Computed values

crystal & case & method & remark & q(E$_F$ = E$_{VBM}$), a-Si$_3$N$_4$ [e] & stable charge state with the Fermi level at the conduction band minimum of a-Si$_3$N$_4$ [e] \\
\hline
As-for-Si substitution at an undercoordinated Si site (three Si–N back bonds, one dangling bond) near the interface in SiO$_2$-capped Si$_3$N$_4$ & depth in a-Si$_3$N$_4$ = 2.0 Å, relative to interface 1 & HISS & one site in one model; shallow levels aren't counted; the defect moves or rebonds away from this site & 0.00 & -2 \\